DFT results

We ran r2SCAN+rVV10 on cubic titanium orthosilicate (F$\bar{4}$3m, cubic) and found that its G is 27 GPa and its tensile modulus is 76 GPa.
When the (0001) rhombohedral Al$_4$CdP$_4$Se surface (R3m, rhombohedral) is calculated with r2SCAN+rVV10 (remark: may be polar), the surface energy γ is 1.14 J m⁻².
When tetragonal PdVTi$_2$ (P4/mmm, tetragonal) is calculated with r²SCAN, the G is 53 GPa and the tensile modulus is 141 GPa.
We ran r²SCAN on the (021) orthorhombic TiPb$_{15}$O$_{17}$ surface (Pmm2, orthorhombic) (remark: may be polar) and found that its surface energy γ is 0.35 J m⁻².
We ran r²SCAN on monoclinic LaPO (P2$_1$/m, monoclinic) and found that its total magnetic moment per atom is 0.00 μB/atom.
When the (100) tetragonal Al$_3$Ir$_4$Li surface (I4/mmm, tetragonal) is calculated with r²SCAN, the surface energy γ is 2.47 J m⁻².
When hexagonal Ir$_3$La$_7$ (P6$_3$mc, hexagonal) is calculated with r²SCAN, the mean atomic volume is 29.6 Å^3/atom.
We ran RPBE on the (110) surface of NiZnGa4 (I4/mcm) (no spin) and found that its surface energy γ is 0.57 J m⁻².
When orthorhombic GaMg$_2$PN$_4$ (Pmn2$_1$, orthorhombic) is calculated with r2SCANh, the E$_f$ is -0.99 eV atom⁻¹.
When monoclinic TiLuO$_3$Br (C2/m, monoclinic) is calculated with r²SCAN, the crystal density is 6.39 g/cm³, the energy above the lowest-energy combination of other phases is 0 meV per atom and the atomization energy per atom is 6.39 eV atom⁻¹.
We ran r²SCAN on rhombohedral TaCuO$_3$ (R$\bar{3}$c, rhombohedral) and found that its conduction-band density of states effective mass is 1.94 mₑ, its DOS effective mass m$_d$* for holes is 11.50 mₑ, its minimum CB to CB+1 separation ΔE$_{min}$ around the CBM is 0.94 eV, its electron effective mass in the lightest direction is 0.46 mₑ, its heaviest principal electron mass is 0.78 mₑ and its energy separation between the CBM and the opposite-spin conduction band edge is 0.00 eV.
When trigonal C$_5$N$_6$ (P3$_2$21, trigonal) is calculated with HSE, the computed minimum direct energy gap is 3.69 eV.